First-principles data

When the band of the Si-Cl stretch of Cl bonded to Si (mixed with the motion of the slab's own bonds; one mode per cell) at the reacting site before the step Cl* + H* → HCl(g) (at two bonded surface atoms (Si-Cl and Ge-H)) on otherwise H-passivated (110) surface of Si (lateral cell size 1.3 nm²) is calculated with r2SCAN+rVV10, the average length of the stretching bonds is 2.087 Å and the bond-parallel Cartesian force constant k_∥ between the two bonded atoms is 12.8 eV/Å².